Simulation summary

Within PET-OMat-S (machine-learned potential), RuCuAl2 (Fm-3m) is found to have a bulk modulus B of 159 GPa. CdSnAs2 (P-4m2) was studied in DFT-r2SCAN, where its a equals 4.278 Å, its cell parameter along the c axis equals 6.198 Å, its D_calc equals 5.576 g/cm³, its nearest-neighbor distance averaged over all atoms equals 2.639 Å, its min. Sn–1NN distance equals 2.646 Å and its longest Sn–neighbour distance in the first coordination sphere equals 2.646 Å. As measured, CdSnAs2 (chalcopyrite, I-42d) has a density of 5.72 g/cm³.